Computed values

Formula, Symmetry, System, Method, Remark, Result
complex of added fluorine and a trivalent carbon center (back-bonded to three Si) near the interface in SiO2-covered polar-face 4H-SiC, -, "0.9 Å deep in 4H-SiC, interface 2, C-face (000-1) 4H-SiC/SiO2", HSE, "one site in one model; the site was built around H, so may be tight; a lower structure may be missing; not checked against measurements", binding energy (positive if bound) relative to interstitial F 7.3 Å into the 4H-SiC (Fermi level at the VBM of 4H-SiC) 3.35 eV; binding energy (positive if bound) relative to interstitial F 7.3 Å into the 4H-SiC (Fermi level at mid-gap of 4H-SiC) 3.98 eV; binding energy (positive if bound) relative to interstitial F 7.3 Å into the 4H-SiC (Fermi level at the CBM of 4H-SiC) 1.14 eV
Li2PtGa, F-43m, r2SCAN structure, r2SCAN with spin–orbit coupling + Boltzmann transport with a constant relaxation time, the same calculation in r2SCAN missed its lab check on Hall coefficients for a constant mean free path; the mean Hall coefficient's sign depends on the scattering that is assumed, "ordinary R_H (295 K, B → 0) 0.619 ×10⁻¹⁰ m³/C"
Y on Mo's site in free-standing monolayer 2H-MoTe2, -, -, r2SCAN+rVV10, not checked against measurements, formation energy of the neutral defect relative to bulk hcp Y and bulk bcc Mo -0.78 eV
"hydrogen-passivated (2×1) reconstruction of the silicon (001) surface, outside the reaction site", -, "reaction SiCl2(g) → SiCl2* (addition to dangling bonds; the Si atom bridges the two sites) at the two atoms of one dimer (bare Si and bare Si), 2.36 nm² slab cell", HSE06-D3(BJ)//r2SCAN+rVV10 with a CCSD(T) cluster correction, r2SCAN+rVV10 missed its lab check on barriers; a lower path may exist, energy barrier measured from the adsorbed state 0.99 eV; relative energy of the transition state (zero = separated reactants) -1.04 eV; reverse reaction barrier 1.59 eV
4H-SiC, P63mc, "vacancy of C next to a vacancy of Si, 4H polytype, charge +1, spin 3/2, on the hexagonal site of C and the hexagonal site of Si, about C3v symmetry, nucleus: C with 3 Si at 1.84 to 1.85 Å, with the most spin, mean of 3 alike", HSE, a state with opposed spins is lower; not HSE06's ground state, ¹³C hyperfine tensor eigenvalue with the smallest absolute value 13.5 MHz; ¹³C hyperfine tensor eigenvalue with the second-largest absolute value 13.8 MHz; ¹³C hyperfine principal value A_zz (largest in magnitude) 77.5 MHz; core-polarization contribution to the ¹³C isotropic hyperfine coupling constant -24.4 MHz
gaseous HfI2, -, name: hafnium diiodide, ωB97M-V//ωB97X-D3(BJ), -, Hf-centred 5d character of the orbital holding the additional electron in the structurally relaxed anion 89 %; Hf-centred 6s character of the orbital holding the additional electron in the structurally relaxed anion 5 %; excess-electron orbital weight outside the occupied free-atom shells (relaxed anion) 6 %; root-mean-square radius of the excess electron's orbital at the optimized anion geometry 1.6 angstrom
CoSi2, "Fm-3m, cubic", "free-standing (110) slab, 0.75 nm thick,, 4 atomic layers thick, top surface covered by an ordered hydrogen overlayer at 5 atoms nm⁻², T = 300 K, current ∥ [1-10]", r²SCAN, not checked against measurements, ballistic electrical conductance per unit transverse length 6.52 G₀/nm; area-specific ballistic conductance G_bal/A 0.672 ×10¹⁵ S/m²; Sharvin conductance per unit area relative to the bulk value 0.841; (σ/τ)/(σ/τ)_bulk at equal constant τ 0.478; ballistic conductance normalised by that of the bare film for the same transport direction 0.898
amorphous TiO2 with 4.1 OH/nm², -, "reaction O-[C6H11]* + MoO2Cl2 → O-MoOCl2(O[C6H11])* at a full inhibitor layer of 3-hexyne (bound by hexyne + H* → C6H11*; 2.7 per nm²), 1.46 nm² supercell, gas pressure 10 Pa", transition-state theory on r2SCAN+rVV10, "not checked against measurements; an unconfirmed saddle; one patch of a glass that a learned potential made; the product can fall back, so it assumes a further step that takes 1 s; with estimated vibrations", "log10 of the net rate per site in s⁻¹ at 250 °C, ignoring competing reactions -7.6; log10 of the net rate per site in s⁻¹ at 400 °C, ignoring competing reactions -8.9; log10 of the net rate per site in s⁻¹ at 550 °C, ignoring competing reactions -9.7"
cubic GaAs, -, "gallium vacancy defect next to the hydrogen interstitial (v_Ga–H_i), charge 0, spin 1, about Cs symmetry, nucleus: As with 4 Ga at 2.45 to 2.47 Å, 4.04 Å from the atom with the most spin, mean of 2 alike", PBEsol on HSE06 geometries, the ground state is unsure; not a gapped ground state in this method, ⁷⁵As nuclear quadrupole coupling constant 6.38 MHz; spin density integrated over the atom's Voronoi cell 0.040 electrons
the reaction SiBr3Cl* → SiBr3* + Cl* on Si-terminated C49-TiSi2(021) (axes a < c < b), -, -, r2SCAN+rVV10//rev-vdW-DF2, the same calculation in rev-vdW-DF2 missed its lab check, activation energy (E_a) relative to the adsorbed reactant state 0.70 eV; E_TS relative to the gas-phase reactant 0.26 eV
amorphous Ta2O5 with 4.7 OH/nm², -, "reaction HfCp(OMe)3 → HfC8H14O3(H)* (in which the surface's O-H bond parts, with what it took from the surface in brackets; HfCp(OMe)3 = (cyclopentadienyl)trimethoxohafnium), lateral cell area: 1.27 nm²", optB88-vdW//r2SCAN+rVV10, "r2SCAN+rVV10 missed its lab check on barriers; from a constrained structure, not a true saddle; includes a rearrangement of the surface; one patch of a glass that a learned potential made; the slab has a lower form", reaction barrier from the adsorbed state -0.03 eV
2×2 Ga adatom structure of clean GaN(000-1), -, "reaction Ga(CH3)3(g) → Ga(CH3)2* + CH3* (dissociative adsorption; Ga(CH3)2 goes to the N rest atom and CH3 to the Ga adatom) at an adatom and the nearest rest atom (bare Ga and bare N), 1.05 nm² slab cell", r2SCAN+rVV10, -, "d(Ga-N) of the new bond, product 1.89 angstrom; d(C-Ga) of the new bond, product 1.95 angstrom"
W, "Im-3m, cubic", "random distribution of interstitial nitrogen, defect-to-lattice-site ratio 6.0:100", GGA-PBEsol, -, ρ_calc 19.2 g cm⁻³; volume dilatation referred to a perfect lattice of as many sites (uncertain by no less than 0.5 percentage points) 2.9 %
NbAs, "I41md, tetragonal", "free-standing (100) slab, 0.52 nm thick,, 3 monolayers", RPBE on rescaled r2SCAN geometries, -, maximum atomic magnetic moment 0.52 Bohr magnetons; lowest site magnetic moment (largest moment taken as positive) -0.08 Bohr magnetons; net magnetic moment per 12-atom cell (sum of atomic moments) 1.03 Bohr magnetons
amorphous Al2O3 with 7.2 OH/nm², -, "MoO2Cl2 adsorbed on a full inhibitor layer of phenol (bound by phenol + OH* → C6H5O* + H2O; 3.6 per nm²), 1.11 nm² supercell, gas pressure 10 Pa", transition-state theory on r2SCAN+rVV10, not checked against measurements; one patch of a glass that a learned potential made; the slab has a lower form; with estimated vibrations, "log10 of the equilibrium site occupancy (fraction of sites) by the intact molecule at 400 °C, neglecting reactions -8.9"
intermediate along the protonolysis pathway TaI5(g) + N2H4(g) → Ta(NH2NH)I4(g) + HI(g), -, "singlet electronic state, H still bonded to N and Ta newly bonded to N, no other reacting bonds present", r2SCAN-D4//ωB97X-D3(BJ), not checked against measurements, ΔH(298 K) relative to separated reactants -80.8 kJ/mol
subsurface interstitial N under the Al(111) surface, -, "2.0 N atoms/nm², most stable site 2.15 to 4.3 Å deep", BEEF-vdW on rescaled rev-vdW-DF2 geometries, the same calculation in rev-vdW-DF2 missed its lab check on pure metals, absorption energy of N relative to NH3(g) − 3/2 H2(g) (negative = exothermic) 0.09 eV; energy difference ΔE with respect to N at the surface adsorption site 0.30 eV
m-ZrO2, -, "oxygen vacancy defect (VO), charge -1, spin 1/2, on the O site with 4 Zr at a mean 2.21 Å, about C1 symmetry, nucleus: Zr with 6 O at 2.03 to 2.32 Å, 3.31 Å from the atom with the most spin", DD-PBE0 on HSE06 geometries, "hardly checked against measurements for such a metal; much of the isotropic part may be the PAW potential's error; the isotropic part is numerically unsure by about 3 MHz; the orbital term is left out, and may be large; the isotropic part lacks core polarization", isotropic hyperfine parameter a for zirconium-91 11.3 MHz
CuAl, "C2/m, monoclinic", "aluminum vacancy defect (VAl), Al 2d site, unit cell with β = 125°", r2SCAN + dilute-defect thermodynamics, not checked against measurements, low-temperature effective formation energy at exact stoichiometry 1.05 eV
"e + ZrOCl → Cl + ZrO+ + 2e (dissociative ionization, gas phase)", -, -, r2SCAN-D4//ωB97X-D3(BJ), not checked against measurements, thermochemical threshold at 0 K 11.73 eV
"EtOH adsorbed on hydroxylated monoclinic HfO2(-111), with 2.3 terminal OH and 2.3 bridging OH per nm²", -, "adsorbed without dissociation, 0.76/nm²", RPA+rSE@PBEsol//r2SCAN+rVV10, not checked against measurements, adsorption energy E_ads (negative = exothermic) -1.49 eV
NiSi2, Fm-3m, interstitial H, PBEsol + defect scattering theory, not checked against measurements; the real crystal may never be dilute in its defects; another form may be the real one, dρ_0/dc (c → 0) 0.607 μΩ cm per at.%
amorphous In-Ga-Zn oxide (In:Ga:Zn = 1:3:6), -, "O atom (bonded to 2 Ga and 1 Zn; to 2 Ga and 2 Zn without the defect; 3.04 Å from the defect) at an O vacancy (charge +2; the missing O was bonded to 1 In, 2 Ga and 1 Zn; nearest metals Zn at 2.3 Å, In at 2.6 Å, Ga at 2.8 Å, Ga at 2.9 Å and Ga at 3.1 Å)", r²SCAN, "such values missed their lab check; a learned potential made the glass; the sign means little, as η is near 1", ¹⁷O QCC (C_Q) 4.42 MHz; η_Q 0.96
gas-phase dissociative ionization e⁻ + RhMe3 → RhMe2 + CH3⁺ + 2 e⁻, -, -, CCSD(T)//ωB97X-D3(BJ), not checked against measurements, thermochemical threshold at 0 K 12.36 eV
amorphous GaZnO_x (Ga/Zn = 1/2), -, "Zn atom (neighbours O at 1.91, 1.95 and 2.00 Å; nearest metal Zn at 2.77 Å; 1.84 Å from the defect) at an O vacancy (charge +1; the missing O was bonded to 4 Zn; nearest metals Zn at 1.8 Å, Zn at 2.0 Å, Zn at 2.1 Å, Ga at 2.9 Å and Zn at 3.0 Å)", r²SCAN, not checked against measurements; a learned potential made the glass; the isotropic part lacks core polarization; this form is never the stable one in HSE06, a_iso(⁶⁷Zn) 136 MHz; principal ⁶⁷Zn hyperfine coupling constant of smallest magnitude 126 MHz; principal ⁶⁷Zn HFCC (middle in magnitude) 130 MHz; ⁶⁷Zn HFC tensor principal value of greatest magnitude 152 MHz
splitting of the silicon–hydrogen bond of SiH(SiH3)2–H (a cluster mimicking silicon) by the F⁻ anion in water, -, "4 added explicit waters, c(etchant) = 1 mol/L, along the associative path", PBE0-D3(BJ)/SMD//B3LYP-D4, this method missed its lab check; the change with temperature is unreliable, log10 of the Eyring rate constant per bond (s⁻¹) at 80 °C and 1 M etchant -4.1
Si28B24N54C8H10 model of amorphous SiBCN with 8 at.% hydrogen, -, "reaction B-N + HF → B-F + H-N of one molecule with one B-N bond, at one 1.44 Å bond picked for a low transition state, with the attacked B bonded to 3 N, and the leaving N to 1 H, 1 B and 1 Si at angles of 116° and 118° to the bond", PBE0-D3(BJ) on r2SCAN+rVV10 geometries, the glass is a bond-switching model; this glass's gap and easiest reactions may be those of defects; the attacked bond doesn't fully break, theoretical zone-centre energy gap of the cell at the product geometry 3.73 eV
Sc interstitial in a-Si3N4, -, "for q = 0, averaged over cells with only the lowest-energy site of each counted", DD-PBE0 on r2SCAN geometries, not checked against measurements; a learned potential made the glass; the guest binds to a flaw of the glass in some cells; charge or spin leaves the guest in some cells; the glass settled further in some cells, solution energy relative to an isolated Sc atom -4.97 eV
the reaction cyclo[C(CHC)CCCHCHCH]* → CCHCHCHC(C)CHC* on Ru(0001), -, -, harmonic transition-state theory on RPBE//rev-vdW-DF2, -, log10 of the rate constant of the forward reaction in s⁻¹ at 200 °C 3.7; log10 of the rate constant of the forward reaction in s⁻¹ at 300 °C 5.4; log10 of the rate constant of the forward reaction in s⁻¹ at 400 °C 6.6; log10 of the reverse rate constant in s⁻¹ at 300 °C 4.3
AlN(0001) with 75% of the surface Al atoms bearing NH2 and 25% bearing NH3, -, "bis(tert-butylimido)bis(dimethylamido)molybdenum adsorbed, lateral cell area: 1.00 nm²", ωB97M-V//r2SCAN+rVV10, not checked against measurements; crowded by its periodic images; the polar slab has an unscreened field, "adsorption energy of the intact molecule, negative when bound -1.08 eV"
zinc blende Ga0.75Sc0.25N with Y on 2.08% of the cation sites, -, "stress-free, one quasi-random Ga35Sc12YN48 cell", r2SCAN+rVV10, -, average effective coordination number of N 3.9; average bond length of N 1.985 angstrom
amorphous SiO2 with 4.1 OH/nm², -, "HfCl4 adsorbed on a full inhibitor layer of HCOOH (bound by HCOOH + OH* → CHO2* + H2O; 4.1 per nm²), 1.45 nm² supercell, gas pressure 10 Pa", transition-state theory on r2SCAN+rVV10, not checked against measurements; one patch of a glass that a learned potential made; the slab has a lower form; with estimated vibrations, "log10 of the equilibrium site occupancy (fraction of sites) by the intact molecule at 250 °C, neglecting reactions -1.4"